First-principles data

[r2SCAN] Ti₆CN in #163: ωp,mid/ωp,max (principal values) = 1, α_sol (flat surface) = 45 %, luminous transmittance in daylight (10 nm film) = 25 %, quasi-static Q_LSPR (−ε1/ε2) at 633 nm = 0.04, reflectance at 633 nm = 56 %, ΔR between polarizations at 633 nm = 7 points
[r2SCAN+rVV10, with independent particles] Sr₂Pd₃Bi₅ in #36: thin-film extinction coefficient (k) at λ = 193 nm = 1.90, film n at 193 nm = 1.18
[r2SCAN] TlBiO₃ in #161: volume = 16 Å3/atom
[Boltzmann equation in r2SCAN+U] Ni₂SiO₄ spinel (remark: without scattering by spins): κL,max/κL,min at 300 K from the r²SCAN+U phonon BTE = 1.00, lattice thermal conductivity along the least conductive direction at 300 K (BTE, r2SCAN+U) = 28.49 W/m·K, average κ_lat (r2SCAN+U, 300 K) = 28.49 W/m·K
[r2SCAN+rVV10] perovskite GdScO₃: crystal density = 6.70 g/cm^3, energy relative to the most stable decomposition products = -20 meV per atom, cohesive energy Ec = 7.28 eV atom⁻¹ [measured: density 6.638 g/cm³ (perovskite, from unit-cell volume)]
[an optimally tuned hybrid (PBE-based)] KDyO₂ in #166 (remark: 4f levels left out): calculated band gap indirectness (E_dir − Eg) from the optimally tuned hybrid = 0.11 eV, tuned fraction of short-range exact exchange = 26.7 %, spread Ω of the Wannier function used in the optimal tuning = 1.29 Å²
[r2SCAN] Mn2FeSi in F-43m: net magnetization = 0.5 Bohr magnetons per atom
[strained cells' stresses (r2SCAN+rVV10)] AgGa₅Te₈ in #111: P-wave modulus (AMSET input) = 60 GPa
[r2SCAN+rVV10] BaPd2Al in Pmmn: crystal density = 6.67 g/cm^3, energy relative to the most stable decomposition products = 2 meV per atom, cohesive energy Ec = 4.46 eV atom⁻¹, density of states at the Fermi level = 0.33 per eV per atom
[Boltzmann equation in the hybrid HSE06] stannite-type CuZn₂GaSe₄, temperature: 300, grain: 1: average κL at 300 K (HSE06, BTE) = 8.52 W/m·K, LTC in the most thermally resistive direction at 300 K from the phonon Boltzmann equation at the HSE06 level = 8.15 W/m·K, lattice thermal conductivity anisotropy ratio κ_max/κ_min at 300 K (BTE, HSE06) = 1.14, average phonon linewidth as a percentage of frequency at 300 K from a BTE calculation at the HSE06 level = 1.40 %, coherence (tunnelling) conductivity normalised to total κL at 300 K (HSE06 + BTE) = 2.00 %, mean LTC in 1 nm grains at 300 K from Boltzmann transport calculations with the HSE06 hybrid functional = 0.430 W/m·K
[the Boltzmann equation for a metal (on r2SCAN's electron-phonon coupling, with PBEsol's spin-orbit correction)] In₃SbTe₂ in #71: r2SCAN electron mean free path at 300 K, including any spin-orbit correction = 10.0 nm, phonon-limited electrical resistivity at 300 K = 18.29 μΩ·cm, ρ(300 K) for 8 nm × 8 nm wire (r2SCAN, SOC-corrected where applicable) = 27.3 μΩ·cm, electron Drude lifetime τD at T = 300 K from r2SCAN, with spin–orbit correction if any = 8.4 fs, resistivity anisotropy ρ_max/ρ_min (r2SCAN, with any spin-orbit correction) = 1.30, ρph(300 K) along the best-conducting direction (r2SCAN, SOC-corrected where applicable) = 16.14 μΩ·cm
[r2SCAN, for one domain at 0 K] K2ZnSi2O6 in C2221: magnitude of d33 along [001] = 0.0 pC/N